Calculated properties

Task: estimate the r2SCAN result for Pd9Cu2Ag (space group P4/mmm).
Answer: Drude plasma energy ħΩ_p 6.04 eV, rms electron group velocity at E_F 4.38 ×10⁵ m/s, electrical resistivity times electron MFP 7.52 ×10⁻¹⁶ Ω m², lowest plasma frequency ω_p 5.84 eV, max. plasma freq. 6.14 eV and product of resistivity and electron mean free path along the most favourable axis 7.30 ×10⁻¹⁶ Ω m²

Q: What does r2SCAN give for SrPt2Si (space group P6222)?
A: The Drude plasma energy ħΩ_p is 2.74 eV, the rms electron group velocity at E_F is 3.83 ×10⁵ m/s, the electrical resistivity times electron MFP is 27.2 ×10⁻¹⁶ Ω m², the lowest plasma frequency ω_p is 2.73 eV, the max. plasma freq. is 2.76 eV and the product of resistivity and electron mean free path along the most favourable axis is 25.2 ×10⁻¹⁶ Ω m².

Task: estimate the r2SCAN result for Na2Cu2TiSe4 (space group C2/m, no. 12).
Answer: Drude plasma energy ħΩ_p 1.11 eV, rms electron group velocity at E_F 3.04 ×10⁵ m/s, electrical resistivity times electron MFP 125 ×10⁻¹⁶ Ω m², lowest plasma frequency ω_p 0.41 eV, max. plasma freq. 1.67 eV and product of resistivity and electron mean free path along the most favourable axis 59.8 ×10⁻¹⁶ Ω m²

Task: estimate the r2SCAN result for PtCu3 (space group Pm-3m).
Answer: Drude plasma energy ħΩ_p 6.76 eV, rms electron group velocity at E_F 7.42 ×10⁵ m/s and electrical resistivity times electron MFP 8.90 ×10⁻¹⁶ Ω m²

Q: What does r²SCAN+rVV10 give for RbEuGeS4 (space group P21)?
A: The Drude plasma energy ħΩ_p is 0.52 eV, the rms electron group velocity at E_F is 0.96 ×10⁵ m/s, the electrical resistivity times electron MFP is 225 ×10⁻¹⁶ Ω m², the lowest plasma frequency ω_p is 0.19 eV, the max. plasma freq. is 0.83 eV and the product of resistivity and electron mean free path along the most favourable axis is 108 ×10⁻¹⁶ Ω m².

Task: estimate the r2SCAN result for Nb4AuC2As (space group P-6m2, no. 187).
Answer: Drude plasma energy ħΩ_p 3.26 eV, rms electron group velocity at E_F 4.45 ×10⁵ m/s, electrical resistivity times electron MFP 21.6 ×10⁻¹⁶ Ω m², lowest plasma frequency ω_p 2.64 eV, max. plasma freq. 3.53 eV and product of resistivity and electron mean free path along the most favourable axis 18.7 ×10⁻¹⁶ Ω m²

Task: estimate the r2SCAN result for ZrTa2C2 (space group Immm, no. 71).
Answer: Drude plasma energy ħΩ_p 4.39 eV, rms electron group velocity at E_F 5.91 ×10⁵ m/s, electrical resistivity times electron MFP 15.8 ×10⁻¹⁶ Ω m², lowest plasma frequency ω_p 3.10 eV, max. plasma freq. 5.23 eV and product of resistivity and electron mean free path along the most favourable axis 12.4 ×10⁻¹⁶ Ω m²

Task: estimate the r2SCAN result for Ir4ZnB3 (space group Pmmm, no. 47).
Answer: Drude plasma energy ħΩ_p 5.35 eV, rms electron group velocity at E_F 6.76 ×10⁵ m/s, electrical resistivity times electron MFP 12.4 ×10⁻¹⁶ Ω m², lowest plasma frequency ω_p 3.69 eV, max. plasma freq. 6.39 eV and product of resistivity and electron mean free path along the most favourable axis 8.81 ×10⁻¹⁶ Ω m²

Q: What does r2SCAN give for Sc4CO3 (space group Pm-3m, no. 221)?
A: The Drude plasma energy ħΩ_p is 5.03 eV, the rms electron group velocity at E_F is 6.13 ×10⁵ m/s and the electrical resistivity times electron MFP is 12.3 ×10⁻¹⁶ Ω m².

Q: What does r2SCAN give for Sr2Mg6In3 (space group P-62m, no. 189)?
A: The Drude plasma energy ħΩ_p is 3.55 eV, the rms electron group velocity at E_F is 5.10 ×10⁵ m/s, the electrical resistivity times electron MFP is 21.1 ×10⁻¹⁶ Ω m², the lowest plasma frequency ω_p is 2.73 eV, the max. plasma freq. is 4.79 eV and the product of resistivity and electron mean free path along the most favourable axis is 12.0 ×10⁻¹⁶ Ω m².

Task: estimate the r²SCAN+rVV10 result for Ba4PI2Br (space group P2/m, no. 10).
Answer: Drude plasma energy ħΩ_p 2.73 eV, rms electron group velocity at E_F 5.06 ×10⁵ m/s, electrical resistivity times electron MFP 36.1 ×10⁻¹⁶ Ω m², lowest plasma frequency ω_p 2.53 eV, max. plasma freq. 2.96 eV and product of resistivity and electron mean free path along the most favourable axis 30.5 ×10⁻¹⁶ Ω m²

Task: estimate the r2SCAN result for Sr2IrPd3Sn4 (space group P-4m2, no. 115).
Answer: Drude plasma energy ħΩ_p 4.46 eV, rms electron group velocity at E_F 5.87 ×10⁵ m/s, electrical resistivity times electron MFP 15.3 ×10⁻¹⁶ Ω m², lowest plasma frequency ω_p 2.42 eV, max. plasma freq. 5.19 eV and product of resistivity and electron mean free path along the most favourable axis 11.3 ×10⁻¹⁶ Ω m²

Q: What does r2SCAN give for Mg3Pd4Al7 (space group C2/m)?
A: The Drude plasma energy ħΩ_p is 4.85 eV, the rms electron group velocity at E_F is 6.86 ×10⁵ m/s, the electrical resistivity times electron MFP is 15.9 ×10⁻¹⁶ Ω m², the lowest plasma frequency ω_p is 3.80 eV, the max. plasma freq. is 6.03 eV and the product of resistivity and electron mean free path along the most favourable axis is 11.0 ×10⁻¹⁶ Ω m².

Task: estimate the r2SCAN result for ScTiCoRu (space group P4mm, no. 99).
Answer: Drude plasma energy ħΩ_p 3.39 eV, rms electron group velocity at E_F 4.68 ×10⁵ m/s, electrical resistivity times electron MFP 21.5 ×10⁻¹⁶ Ω m², lowest plasma frequency ω_p 2.99 eV, max. plasma freq. 3.57 eV and product of resistivity and electron mean free path along the most favourable axis 18.4 ×10⁻¹⁶ Ω m²

Task: estimate the r2SCAN result for Ir2ZnSi (space group Cmcm, no. 63).
Answer: Drude plasma energy ħΩ_p 5.43 eV, rms electron group velocity at E_F 5.91 ×10⁵ m/s, electrical resistivity times electron MFP 11.1 ×10⁻¹⁶ Ω m², lowest plasma frequency ω_p 2.88 eV, max. plasma freq. 6.43 eV and product of resistivity and electron mean free path along the most favourable axis 7.79 ×10⁻¹⁶ Ω m²

Q: What does r2SCAN give for Zr2Ru5GaB2 (space group P4/mbm, no. 127)?
A: The Drude plasma energy ħΩ_p is 3.41 eV, the rms electron group velocity at E_F is 3.17 ×10⁵ m/s, the electrical resistivity times electron MFP is 15.6 ×10⁻¹⁶ Ω m², the lowest plasma frequency ω_p is 2.62 eV, the max. plasma freq. is 4.59 eV and the product of resistivity and electron mean free path along the most favourable axis is 9.55 ×10⁻¹⁶ Ω m².

Q: What does r2SCAN give for TaVNiIr (space group Pmmm)?
A: The Drude plasma energy ħΩ_p is 4.69 eV, the rms electron group velocity at E_F is 4.58 ×10⁵ m/s, the electrical resistivity times electron MFP is 10.9 ×10⁻¹⁶ Ω m², the lowest plasma frequency ω_p is 4.46 eV, the max. plasma freq. is 4.97 eV and the product of resistivity and electron mean free path along the most favourable axis is 9.99 ×10⁻¹⁶ Ω m².

Q: What does r²SCAN+rVV10 give for BaFeB (space group P4/nmm, no. 129)?
A: The Drude plasma energy ħΩ_p is 1.94 eV, the rms electron group velocity at E_F is 2.29 ×10⁵ m/s, the electrical resistivity times electron MFP is 32.1 ×10⁻¹⁶ Ω m², the lowest plasma frequency ω_p is 0.62 eV, the max. plasma freq. is 2.34 eV and the product of resistivity and electron mean free path along the most favourable axis is 22.4 ×10⁻¹⁶ Ω m².

Q: What does r2SCAN give for Nb2RuB2 (space group Immm, no. 71)?
A: The Drude plasma energy ħΩ_p is 4.75 eV, the rms electron group velocity at E_F is 4.56 ×10⁵ m/s, the electrical resistivity times electron MFP is 10.7 ×10⁻¹⁶ Ω m², the lowest plasma frequency ω_p is 4.25 eV, the max. plasma freq. is 5.26 eV and the product of resistivity and electron mean free path along the most favourable axis is 8.66 ×10⁻¹⁶ Ω m².

Task: estimate the r2SCAN result for LaNi2Ir (space group R-3m, no. 166).
Answer: Drude plasma energy ħΩ_p 3.22 eV, rms electron group velocity at E_F 4.74 ×10⁵ m/s, electrical resistivity times electron MFP 24.2 ×10⁻¹⁶ Ω m², lowest plasma frequency ω_p 2.29 eV, max. plasma freq. 3.59 eV and product of resistivity and electron mean free path along the most favourable axis 19.8 ×10⁻¹⁶ Ω m²

Q: What does r2SCAN give for Y2Rh5InB2 (space group P4/mbm)?
A: The Drude plasma energy ħΩ_p is 2.99 eV, the rms electron group velocity at E_F is 4.03 ×10⁵ m/s, the electrical resistivity times electron MFP is 24.4 ×10⁻¹⁶ Ω m², the lowest plasma frequency ω_p is 2.49 eV, the max. plasma freq. is 3.80 eV and the product of resistivity and electron mean free path along the most favourable axis is 14.9 ×10⁻¹⁶ Ω m².

Task: estimate the r²SCAN+U result for GdYb2VO6 (space group C2/m).
Answer: Drude plasma energy ħΩ_p 0.38 eV, rms electron group velocity at E_F 0.21 ×10⁵ m/s, electrical resistivity times electron MFP 85.0 ×10⁻¹⁶ Ω m², lowest plasma frequency ω_p 0.24 eV, max. plasma freq. 0.46 eV and product of resistivity and electron mean free path along the most favourable axis 62.2 ×10⁻¹⁶ Ω m²

Q: What does r2SCAN give for Cu4P (space group I-42m, no. 121)?
A: The Drude plasma energy ħΩ_p is 4.53 eV, the rms electron group velocity at E_F is 7.44 ×10⁵ m/s, the electrical resistivity times electron MFP is 18.6 ×10⁻¹⁶ Ω m², the lowest plasma frequency ω_p is 3.31 eV, the max. plasma freq. is 6.29 eV and the product of resistivity and electron mean free path along the most favourable axis is 10.0 ×10⁻¹⁶ Ω m².

Q: What does r2SCAN give for Sc2Se (space group C2/m, no. 12)?
A: The Drude plasma energy ħΩ_p is 2.38 eV, the rms electron group velocity at E_F is 2.66 ×10⁵ m/s, the electrical resistivity times electron MFP is 24.7 ×10⁻¹⁶ Ω m², the lowest plasma frequency ω_p is 1.83 eV, the max. plasma freq. is 2.78 eV and the product of resistivity and electron mean free path along the most favourable axis is 16.1 ×10⁻¹⁶ Ω m².